Computed values

## Sr2Ir (#12)
r²SCAN+D3(BJ)-ATM results
theoretical band gap: 0.00 eV

## Ru4Ni3 (#139)
PET-OMat-S (machine-learned potential) results
lowest optical phonon at the zone centre (negative if imaginary): 81.92 cm⁻¹

## C2H6Hg (#14)
HLE17 results
electron effective mass: 0.88 electron masses

## La2Pt2SiGe3 (#38), uniaxial [001] strain of -3%
OFR2 results
density of states within about 0.2 eV of the Fermi level: 0.369 states/eV per atom

## Ag3Au3O4 (#166), uniaxial [0001] strain of +2.4%
TASK results
theoretical band gap: 0.00 eV

## RbK2Cu3As2 (#166)
DD-PBE0+SOC results
theoretical smallest direct gap: 2.119 eV

## WMo2S2Te4 (P3m1), -1% uniaxial strain along [11-20]
vdW-DF2 results
energy relative to the unstrained cell: 0.967 meV/atom
uniaxial stress, positive in tension: -1.058 GPa

## BaIrPb (#129)
BLYP results
remark: doubtful: it includes the strain energy of another functional's geometry
formation energy: -0.22 eV per atom

## Ti2CrCoPt2Al2 (#47), uniaxial [100] strain of -0.75%
GGA-PBEsol results
volume: 13.5 Å³ per atom

## PInO3 (#62)
SevenNet-l3i5 (machine-learned potential) results
bulk modulus: 80 GPa

## Li3CrH6 (#12)
MS1 results
magnetic moment: 0.30 μB per atom

## ZrTeFI (Pm)
DFT-LDA results
remark: doubtful: it includes the strain energy of another functional's geometry
energy relative to the R3m order with 40% unlike pairs: 9.963 meV/atom